Simulation summary

SrAu4 in C2/m by r2SCAN meta-GGA (remark: metallic, and in good metals electrons carry most of the heat) => bulk over shear modulus 4.50, longitudinal sound speed 2.81 km/s, transverse sound speed 1.16 km/s, mean sound speed 1.32 km/s, Debye temperature 139 K, minimum lattice thermal conductivity 0.36 W/(m K)
hexagonal LaPt₆Ga₄ in P-6m2, #187 by r2SCAN meta-GGA (remark: metallic, and in good metals electrons carry most of the heat) => bulk over shear modulus 3.88, longitudinal sound speed 4.06 km/s, transverse sound speed 1.78 km/s, mean sound speed 2.01 km/s, Debye temperature 233 K, minimum lattice thermal conductivity 0.65 W/(m K)